## single Al adatom at a close-packed step of Pt(100)
RPBE results
remark: the same calculation in r2SCAN+rVV10 missed its lab check on barriers
Ea for hopping on the upper terrace: 1.195 eV
Ed for hopping along the lower side of the step edge: 0.738 eV
activation energy for hopping down over the step edge, starting at the upper edge: 1.168 eV
Schwoebel barrier for hopping over the step edge (descent saddle less terrace saddle): 0.140 eV
exchange barrier for interlayer transport down the step, measured from the upper-edge site: 0.414 eV
Ehrlich–Schwöbel barrier via atomic exchange (saddle-point energy at the step minus that on the terrace): -0.614 eV